Simulation summary

Q: What does r2SCAN meta-GGA give for C-substituted GaAlAs2 (P-4m2, 6.25% of the As sublattice, dopant concentration 1.4×10²¹ cm⁻³) (chemically ordered alloy, periodic neutral impurities, r2SCAN lattice of the undoped host, spin-orbit coupling neglected) (remark: the same calculation in HSE06 missed its lab check)?
A: The theoretical Δ(EC − EV) of the pristine host with the same density p of jellium-compensated holes is 0.026 eV, the increase in the optical gap ΔEg,opt (undoped host, equal hole density in jellium) is 0.409 eV, the optical effective mass m*_opt of the dopant-free host with as many holes and a uniform neutralizing background is 0.514 m_0 and the unscreened plasma energy of the undoped host at the same hole concentration with a jellium background is 1.92 eV.

Q: What does PBEsol on HSE06 geometries give for a Si dangling bond (backed by two Ge and one Si) with added OH (charge 0; 0.3 Å into the amorphous SiO2 from the Si0.75Ge0.25/SiO2 interface at the channel's lower face; nearest its centre are O at 0.5 Å, H at 1.0 Å and Si at 1.3 Å) in a stack of HfO2/SiO2 on Si0.75Ge0.25(001) strained to Si (remark: atoms' shifts narrowly missed their lab check; one small model of the interface; the alloy is an ordered stand-in)?
A: The initial-state contribution to the defect-induced O 1s binding-energy shift of an atom 3.3 Å from the defect's center is -0.04 eV, the initial-state contribution to the defect-induced Si 2p binding-energy shift of an atom 3.3 Å from the defect's center is 0.02 eV, the initial-state contribution to the defect-induced O 1s binding-energy shift of an atom 3.4 Å from the defect's center is -0.01 eV, the initial-state contribution to the defect-induced O 1s binding-energy shift of an atom 3.5 Å from the defect's center is 0.06 eV, the initial-state contribution to the defect-induced Si 2p binding-energy shift of an atom 3.6 Å from the defect's center is -0.06 eV and the initial-state contribution to the defect-induced O 1s binding-energy shift of an atom 3.7 Å from the defect's center is 0.12 eV.

Task: estimate the RPBE on r2SCAN geometries result for vacancy-mediated migration of Ca in vanadium nitride (VN) (P-6m2, #187) (V-site substitutional–vacancy pair, vacancy also on the V site) (remark: the same calculation in r2SCAN missed its lab check; a structure wasn't relaxed in its final electronic state).
Answer: activation energy for diffusion with a frozen-in vacancy concentration 1.67 eV

Q: What does r2SCAN meta-GGA give for Ni substituting for Sc at the Σ3 (112)[1-10] symmetric tilt grain boundary in L12 Al3Sc (substituting on the most compressed Sc site, one solute atom per 1.64 nm²) (remark: not checked against measurements)?
A: The impurity segregation energy with respect to a substitutional lattice site in bulk Al3Sc (negative if bound) is -1.12 eV.

Task: estimate the ωB97X-D3(BJ) result for the reactant complex of the gas-phase ligand exchange SiH2I2 + Al(N(CH3)2)3 → SiHI2N(CH3)2 + AlH(N(CH3)2)2 (singlet).
Answer: Si-H internuclear distance for the bond broken in going from reactants to products 1.47 Å, Mayer bond order of the reaction's scissile Si–H bond 0.93, Al-N internuclear distance for the bond broken in going from reactants to products 1.94 Å, Mayer bond order of the reaction's scissile Al–N bond 0.67, d(Si–N) for the bond formed by the reaction 1.96 Å and Mayer bond order of the Si–N bond formed in the reaction 0.66

Q: What does G0W0@ωB97X-D3(BJ)//ωB97X-D3(BJ) give for gaseous SiCl3(NHtBu) (name: (tert-butylamino)trichlorosilane)?
A: The electron binding energy of occupied level 1, numbered downward from the highest with degenerate levels taken together is 9.8 eV, the electron binding energy of occupied level 2, numbered downward from the highest with degenerate levels taken together is 11.6 eV, the electron binding energy of occupied level 3, numbered downward from the highest with degenerate levels taken together is 11.8 eV, the electron binding energy of occupied level 4, numbered downward from the highest with degenerate levels taken together is 12.0 eV, the electron binding energy of occupied level 5, numbered downward from the highest with degenerate levels taken together is 12.1 eV and the electron binding energy of occupied level 6, numbered downward from the highest with degenerate levels taken together is 12.6 eV.

Task: estimate the harmonic transition-state theory on r2SCAN+rVV10//rev-vdW-DF2 result for the reaction NbCp2* → Nb(Cp)* + (Cp)* on Si-terminated NbSi2(10-12) (remark: the same calculation in rev-vdW-DF2 missed its lab check on barriers; an adsorbate's ring lies on the surface, and has nearly left its metal).
Answer: log10 of the forward rate constant in s⁻¹ at 200 °C 10.6, log10 of the forward rate constant in s⁻¹ at 300 °C 11.1 and log10 of the forward rate constant in s⁻¹ at 400 °C 11.4

Task: estimate the optB88-vdW//rev-vdW-DF2 result for HCHO on CO/Ir(111) at a precoverage of 7.8 CO/nm² (surface cell area 1.03 nm²) (remark: the same calculation in rev-vdW-DF2 missed its lab check on clean surfaces; the layer rearranges into a higher form than its reference, and a lower one may exist; an adsorbed state may be short-lived).
Answer: change in adsorption energy relative to the clean surface (positive = weaker binding) 0.36 eV